Calculated properties

[r2SCAN+rVV10] TmWO3(PO4) [P21/c]: crystal density = 6.54 g cm⁻³, decomposition energy (negative if stable) = 72 meV per atom
[r2SCAN+U+rVV10] TiTaF7 (titanium tantalum fluoride) [Pnnm, orthorhombic]: E_form = -3.42 eV/atom